rhombohedral HgCd3S3Se in R3m, No. 160 was studied in HSE06 (remark: without LO-TO splitting), where its top zone-centre optical mode equals 292 cm^-1.
Within HSE06, CaZnTa2N2O4 in I-42m (remark: doubtful: it includes the strain energy of another functional's geometry) is found to have an enthalpy of mixing ΔH_mix from the I4/mcm end members CaTaNO2 and ZnTaNO2 of -2.178 meV atom⁻¹.